* NiY$_{3}$ (Pnma): r²SCAN mean atomic volume 26.7 Å³/atom
* Mn$_{5}$Ge(100) slab (P2$_{1}$/m), slab: large: RPBE (remark: relaxed again to a volume 11% smaller than its try's) E$_{ad}$ of H using RPBE -0.47 eV, E$_{ad}$ of Cl using RPBE -1.76 eV, DFT-RPBE ΔΔE_ads(H − Cl) 1.30 eV
* raspite (PbWO4) (P21/c): r²SCAN mass density 8.31 g/cm^3, energy above the lowest-energy combination of other phases -62 meV per atom, cohesive energy (E$_{coh}$) 5.77 eV/atom; vs measured: density = 8.46 g/cm³ (raspite, monoclinic, 298 K)
* Cu$_{5}$Pt$_{6}$As (Immm): r²SCAN mass density 15.73 g/cm^3, energy above the lowest-energy combination of other phases 35 meV per atom, cohesive energy (E$_{coh}$) 4.90 eV/atom, total density of states (TDOS) at E$_{F}$ 0.37 per eV per atom
* TiCrPdO$_{6}$ (P4$_{2}$nm): r²SCAN+U shear elastic modulus 88 GPa, Young's modulus 233 GPa
* Fe$_{2}$MnB$_{4}$ (Immm): r²SCAN lowest antisite pair formation energy 0.50 eV
* GaTi$_{3}$C$_{2}$ MAX phase, hydrogen interstitial: r²SCAN binding energy of an extra hydrogen atom to the host lattice -0.03 eV, relaxation volume Ω$_{rel}$ of an interstitial hydrogen atom 2.3 Å³, M$_{tot}$(host cell + one H atom) − M$_{tot}$(host cell) 0.00 μB
* SrZr(BO3)2 (R-3): r²SCAN net spin moment 0.00 μ_B/atom
* Mg3CdS4 (P-43m): DD-RSH-CAM with spin-orbit coupling theoretical difference between the lowest direct and fundamental band gaps (E$_{dir}$ − E$_{g}$) in DD-RSH-CAM 0.00 eV
* YBrF$_{2}$ (R-3m): r²SCAN E$_{form}$ -3.70 eV/atom
* NiAs-type ScTe (P6$_{3}$/mmc): PBEsol mean atomic volume 24.5 Å³/atom
* GaFeLa$_{2}$O$_{6}$(001) slab (P2$_{1}$/c): r²SCAN+U E$_{surf}$ 1.25 J/m2
* OsInO$_{4}$ (P2/c): r²SCAN maximum local moment m$_{max}$ 1.21 μB, saturation magnetisation μ_0M_s 0.00 T, magnetic energy difference ΔE = E$_{other}$ − E$_{FM}$ (lowest-energy other order) -101.9 meV per magnetic atom
* Ca7Ni12ReO32 (Cm): r²SCAN+U mass density 4.80 g/cm^3, energy above the lowest-energy combination of other phases 90 meV per atom
* CuSc$_{2}$Si$_{3}$ (Fmmm): r²SCAN theoretical band-gap energy 0.00 eV
* ZnPdF6 (R-3): HSE06 theoretical band-gap energy 3.92 eV